Calculated properties

formula & space group & case & method & remark & result \\
\hline
Hf3Zr2C2N3 & R3m & Ta dopant on a Zr site (next to 6 N), x_Ta = 25% & WC & - & N(E) within ~0.4 eV of EF 0.246 states/eV per atom \\
SnPtSe4 & P2/m & Zr dopant on a Sn site, site fraction 1/4 & rev-vdW-DF2 & - & N(E) within ~0.4 eV of EF 0.188 states/eV per atom \\
Au2Na & Fd-3m & neutral Na-on-Au antisite, 24-atom cell & r²SCAN+D3(BJ) & - & N(E) within ~0.4 eV of EF 0.248 states/eV per atom \\
TaW3S4Se4 & P3m1 & neutral O interstitial, 36-site supercell & DFT-LDA & - & N(E) within ~0.4 eV of EF 0.196 states/eV per atom \\
CSi2 & C2/m & As dopant on a Si site (next to 1 C), x_As = 12.5% & r2SCAN meta-GGA & - & N(E) within ~0.4 eV of EF 0.202 states/eV per atom \\
Si2CGe & P3m1 & neutral C vacancy defect, biaxially strained by +2% in the (0001) plane (ordered-cell indices), supercell of 36 atoms & DFT (PBEsol) & - & N(E) within ~0.4 eV of EF 0.181 states/eV per atom \\
copper indium diselenide & R3m & I dopant on a Se site (next to 1 Cu and 3 In), x_I = 25% & DFT (PBE) & doubtful & N(E) within ~0.4 eV of EF 0.428 states/eV per atom \\
Cu3Au-type NiPt3 & - & Zn dopant on a Pt site, x_Zn = 4.17% & DFT (PBEsol) & - & N(E) within ~0.4 eV of EF 1.399 states/eV per atom; spin polarization near the Fermi level -27.55 %; maximum local spin moment 0.676 μ_B \\
W3MoS2Te6 & Pm & Cl substituting for Te (site 1 of 6), 16.7% Cl & r²SCAN+D3(BJ) & - & N(E) within ~0.4 eV of EF 0.243 states/eV per atom \\
TaSnS2Se2 & Pm & As dopant on a S site (next to 2 Sn and 1 Ta), site fraction 1/8 & r²SCAN+D3(BJ) & - & N(E) within ~0.4 eV of EF 0.265 states/eV per atom \\
Ti3C2Ge & P63/mmc & - & DFT (PBE) & - & N(E) within ~0.4 eV of EF 0.297 states/eV per atom \\
HfZr3C4 & Cmmm & Y substituting for Hf, under -2.4% of biaxial strain in the (110) plane, 1 in 4 & r2SCAN meta-GGA & - & N(E) within ~0.4 eV of EF 0.144 states/eV per atom \\
ordered Ta0.5Nb0.5C & Pmm2 & - & DFT (PBEsol) & - & N(E) within ~0.4 eV of EF 0.739 states/eV per atom \\
SnSi3CGe3 & Pmm2 & Bi dopant on a Sn site, site fraction 1/4 & GFN1-xTB (tight binding) & - & N(E) within ~0.4 eV of EF 0.137 states/eV per atom \\
BaCu3O4 & Cmmm & neutral Cu vacancy defect (site 2 of 2), 32-site supercell & DFT-LDA & - & N(E) within ~0.4 eV of EF 0.364 states/eV per atom \\
Zn3Al5 & P2/m & Sn dopant on a Zn site (next to 8 Al and 4 Zn), site fraction 1/12 & r2SCAN meta-GGA & doubtful: the k-mesh, or the interpolation on it, may be too coarse & N(E) within ~0.4 eV of EF 0.317 states/eV per atom \\
nickeline (nickel arsenide) & P63/mmc & (11-20)-oriented surface, slab thickness = 5.5 Å & r2SCAN meta-GGA & - & N(E) within ~0.4 eV of EF 0.581 states/eV per atom \\
Mo2Si3C5 & Imm2 & - & vdW-DF-cx & - & N(E) within ~0.4 eV of EF 0.353 states/eV per atom \\
Ge7C & P-43m & N substituting for C, 1 in 4 & DFT (PBEsol) & - & N(E) within ~0.4 eV of EF 0.160 states/eV per atom \\
InGa2Bi3 & P3m1 & - & DFT (PBE) & doubtful & N(E) within ~0.4 eV of EF 0.150 states/eV per atom \\
Sn2Si6C7Ge & P3m1 & P dopant on a C site (site 5 of 7), x_P = 4.76% & DFT (PBEsol) & - & N(E) within ~0.4 eV of EF 0.144 states/eV per atom \\
PtNi2 & P-3m1 & neutral Ni-on-Pt antisite, 27-site supercell & DFT (PBE) & - & N(E) within ~0.4 eV of EF 1.492 states/eV per atom; spin polarization near the Fermi level -63.16 %; net μ_spin per cell 15.26 μ_B; maximum local spin moment 0.771 μ_B \\
ordered Ge0.125Si0.875 & R3 & Sb dopant on a Ge site, site fraction 1/4 & DFT-LDA & doubtful & N(E) within ~0.4 eV of EF 0.186 states/eV per atom \\
ordered TaAs0.5P0.5 & Imm2 & Si dopant on a P site, doped with 20% silicon and biaxially strained by -1% in the (001) plane (tetragonal {001}) & r2SCAN meta-GGA & - & N(E) within ~0.4 eV of EF 0.229 states/eV per atom \\